First-principles data

We ran r2SCAN meta-GGA on a Zn atom (with a share of the trapped electrons; neighbours O at 2.00, 2.01 and 2.04 Å; nearest metal Zn at 2.59 Å; 1.8 Å from the defect) at an O vacancy (charge 0; the missing O was bonded to 1 In and 3 Zn; nearest metals Zn at 1.4 Å, Zn at 1.8 Å, Zn at 1.9 Å, In at 2.3 Å and Zn at 3.0 Å) in a-InZnO (In:Zn = 1:1) (remark: a learned potential made the glass) and found that its Δns in the atomic sphere relative to the same atom without the defect is 0.06.
We ran DFT-LDA on rs-AlN with 4.17 cation% Ca and 4.17 cation% Si (cell and ions relaxed to zero stress, single Al44Ca2Si2N48 SQS cell) (remark: the same calculation in r2SCAN+rVV10 missed its lab check) and found that its energy above the wurtzite phase is 236.4 meV per formula unit.
We ran ωB97M-V//ωB97X-D3(BJ) on the gas-phase protolysis Pt(MeCp)(CH3)3 + HN(CH3)2 → Pt(N(CH3)2)(MeCp)(CH3)2 + CH4 (remark: this method missed its lab check on transition metals' reaction enthalpies) and found that its reaction enthalpy ΔHr (298 K) is 19.7 kJ/mol, its Gibbs free energy of the products relative to the reactants at 100 °C and 1 bar is 41.4 kJ/mol, its Gibbs free energy of the products relative to the reactants at 200 °C and 1 bar is 46.4 kJ/mol, its Gibbs free energy of the products relative to the reactants at 300 °C and 1 bar is 51.3 kJ/mol and its Gibbs free energy of the products relative to the reactants at 400 °C and 1 bar is 56.1 kJ/mol.
We ran r2SCAN meta-GGA on P on Ni's site in Ni2Si (Pnma) (the 4c Ni site whose nearest neighbor is Si at 2.32 Å) (remark: not checked against measurements) and found that its ΔEf relative to the most stable P site (Ni-rich limit set by E_f = 0 for a native defect) is 3.79 eV, its ΔEf relative to the most stable P site (Si-rich limit set by E_f = 0 for a native defect) is 0.44 eV and its defect formation energy relative to the lowest-energy P site, with chemical potentials halfway between their extremes is 2.11 eV.
We ran optB88-vdW//rev-vdW-DF2 on NH2NH/Mo(110) with 1.7 preadsorbed C6H5C2H5 per nm² (1.75 nm² cell, PhEt: ethylbenzene) (remark: the same calculation in rev-vdW-DF2 missed its lab check on clean surfaces; the search may have missed a lower arrangement of the layer) and found that its E_f (vs. NH3(g), H2(g)) is -0.16 eV.
When a Zn atom (bonded to 6 O; to 5 O without the defect; 2.66 Å from the defect) at interstitial H (charge +1; as a hydroxyl; nearest metals In at 2.5 Å, In at 2.6 Å, Zn at 2.7 Å, In at 2.8 Å and Zn at 2.8 Å) in amorphous In-Ga-Zn-O (In:Ga:Zn = 1:1:2) is calculated with HSE06 on r²SCAN geometries (remark: such values missed their lab check; a learned potential made the glass), the QCC C_Q for Zn-67 is 23.0 MHz.
We ran r2SCAN meta-GGA on an iridium dopant on a hafnium site in m-hafnium oxide (total spin moment of 3 μB in the +2 charge state and 2 μB in the +1 charge state, with a metastable structure in the +1 charge state) (remark: the spin is unsure; this method missed its lab check) and found that its (2+/+) thermodynamic transition level above the valence band edge is 0.44 eV and its (2+/+) thermodynamic transition level below the conduction band edge is 4.15 eV.
We ran HSE06 ΔSCF on r²SCAN geometries on an O atom (neighbours Ga at 1.83 Å (which has 4 O), In at 2.05 Å (5 O), In at 2.14 Å (6 O)) in amorphous In-Ga-Zn oxide (In:Ga:Zn = 3:2:1) (defect-free, quenched sample 1) (remark: not checked against measurements; a learned potential made the glass) and found that its O 1s core-level binding energy shift relative to the O average in the defect-free film is 0.10 eV.
We ran r²SCAN+rVV10 on the polar Pca2₁ phase of ZrO2 with 6.25 cat.% Ge ((111) thin film under 0% epitaxial strain, equal biaxial, one Zr30Ge2O64 SQS supercell, single-domain, Cartesian 1 along the longest lattice vector of the polar cell, 3 along +P with fluorite as the zero of polarization) (remark: not checked against measurements) and found that its elastic modulus C11 is 309 GPa, its elastic modulus C22 is 370 GPa, its elastic modulus C33 is 378 GPa, its elastic modulus C23 is 130 GPa, its elastic modulus C13 is 96 GPa and its elastic modulus C12 is 120 GPa.
When P on Si's site in Si2N2O (Cmc21) (charge -2, spin 1/2, about C1 symmetry, nucleus: P with 1 O at 1.63 Å and 1 N at 1.76 Å, part of the defect and with the most spin) is calculated with DD-PBE0 on HSE06 geometries (remark: this charge is never the stable one; the isotropic part lacks core polarization), the A_iso(³¹P) is 295 MHz and the axial hyperfine parameter b of phosphorus-31 (with A∥ = a + 2b) is 305 MHz.
When a surface Al atom (bonded to 6 Ni and 4 Al, and to I of the adsorbate; 0.1 Å above the adsorbate-free surface's top heavy atom; one of 2 alike) beside intact adsorbed TiI4 on bare (110) face of NiAl (adsorption density 1.08 nm⁻²) is calculated with r²SCAN+rVV10 (remark: at best metastable, as a reacted form is lower), the d_min(Al–Ni) is 2.47 angstrom, the longest Al–Ni bond length is 2.58 angstrom, the shortest Al–Al bond is 2.83 angstrom, the length of the longest aluminum–aluminum bond is 2.98 angstrom and the surface–adsorbate Al–I bond length is 2.95 angstrom.
We ran PBE0-D3(BJ)//ωB97X-D3(BJ) on the gas-phase dissociative ionization e⁻ + GaCl(OMe) → GaCl⁺ + OCH3 + 2 e⁻ (remark: not checked against measurements) and found that its thermochemical threshold at 0 K is 11.20 eV.